Calculated properties

We ran HSE06+SOC on holes in S₄SeSr₅ (#12) and found that its peak relaxation-time-normalized power factor at room temperature is 6.3 ×10¹⁰ W/(m K² s), its peak relaxation-time-normalized power factor at 600 K is 18 ×10¹⁰ W/(m K² s) and its peak relaxation-time-normalized power factor at 900 K is 30 ×10¹⁰ W/(m K² s).

When holes in hexagonal CdSe is calculated with HSE06+SOC, the peak relaxation-time-normalized power factor at room temperature is 5.8 ×10¹⁰ W/(m K² s), the peak relaxation-time-normalized power factor at 600 K is 16 ×10¹⁰ W/(m K² s) and the peak relaxation-time-normalized power factor at 900 K is 35 ×10¹⁰ W/(m K² s).

When electrons in CaH₂O₇P₂ (#15) is calculated with r2SCAN+SOC, the peak relaxation-time-normalized power factor at room temperature is 3.0 ×10¹⁰ W/(m K² s), the peak relaxation-time-normalized power factor at 600 K is 8.5 ×10¹⁰ W/(m K² s) and the peak relaxation-time-normalized power factor at 900 K is 16 ×10¹⁰ W/(m K² s).

When holes in Al₇S₁₀ (#155) is calculated with HSE06+SOC, the peak relaxation-time-normalized power factor at room temperature is 7.0 ×10¹⁰ W/(m K² s), the peak relaxation-time-normalized power factor at 600 K is 9.8 ×10¹⁰ W/(m K² s) and the peak relaxation-time-normalized power factor at 900 K is 12 ×10¹⁰ W/(m K² s).

When holes in O₅V₂ (#12) is calculated with HSE06+SOC, the peak relaxation-time-normalized power factor at room temperature is 27 ×10¹⁰ W/(m K² s), the peak relaxation-time-normalized power factor at 600 K is 44 ×10¹⁰ W/(m K² s) and the peak relaxation-time-normalized power factor at 900 K is 55 ×10¹⁰ W/(m K² s).

We ran r2SCAN+SOC on electrons in CCaFKO₃ (#187) and found that its peak relaxation-time-normalized power factor at room temperature is 3.3 ×10¹⁰ W/(m K² s), its peak relaxation-time-normalized power factor at 600 K is 9.2 ×10¹⁰ W/(m K² s) and its peak relaxation-time-normalized power factor at 900 K is 17 ×10¹⁰ W/(m K² s).

When holes in InO₈P₂Ta (#12) is calculated with r2SCAN+SOC, the peak relaxation-time-normalized power factor at room temperature is 12 ×10¹⁰ W/(m K² s), the peak relaxation-time-normalized power factor at 600 K is 17 ×10¹⁰ W/(m K² s) and the peak relaxation-time-normalized power factor at 900 K is 18 ×10¹⁰ W/(m K² s).

When electrons in Bi2MgS4 (C2/m) is calculated with r2SCAN+SOC, the peak relaxation-time-normalized power factor at room temperature is 9.3 ×10¹⁰ W/(m K² s), the peak relaxation-time-normalized power factor at 600 K is 13 ×10¹⁰ W/(m K² s) and the peak relaxation-time-normalized power factor at 900 K is 16 ×10¹⁰ W/(m K² s).

When electrons in BaGaO₇YZn₃ (#186) is calculated with r2SCAN+SOC, the peak relaxation-time-normalized power factor at room temperature is 2.4 ×10¹⁰ W/(m K² s), the peak relaxation-time-normalized power factor at 600 K is 6.4 ×10¹⁰ W/(m K² s) and the peak relaxation-time-normalized power factor at 900 K is 12 ×10¹⁰ W/(m K² s).

When holes in Ba2Zn3As2O2 (I4/mmm) is calculated with r2SCAN+SOC (remark: The undoped crystal's own electrons and holes change the coefficient by 10 μV/K or more up to 10¹⁸ per cm³ at 600 K and up to 10¹⁹ at 900 K, and the second set's often at heavier doping and lower temperature too. Those values, of which some even have their sign reversed, hang on the gap, and on giving electrons and holes the same relaxation time. r2SCAN usually makes a gap too narrow. HSE06 gives these bands a gap of 0.96 eV), the peak relaxation-time-normalized power factor at room temperature is 7.0 ×10¹⁰ W/(m K² s), the peak relaxation-time-normalized power factor at 600 K is 22 ×10¹⁰ W/(m K² s) and the peak relaxation-time-normalized power factor at 900 K is 38 ×10¹⁰ W/(m K² s).

When electrons in AlAuTe₂ (#72) is calculated with HSE06+SOC, the peak relaxation-time-normalized power factor at room temperature is 2.0 ×10¹⁰ W/(m K² s), the peak relaxation-time-normalized power factor at 600 K is 5.5 ×10¹⁰ W/(m K² s) and the peak relaxation-time-normalized power factor at 900 K is 14 ×10¹⁰ W/(m K² s).

When holes in CuNaS₃Zr (#63) is calculated with HSE06+SOC, the peak relaxation-time-normalized power factor at room temperature is 9.2 ×10¹⁰ W/(m K² s), the peak relaxation-time-normalized power factor at 600 K is 20 ×10¹⁰ W/(m K² s) and the peak relaxation-time-normalized power factor at 900 K is 36 ×10¹⁰ W/(m K² s).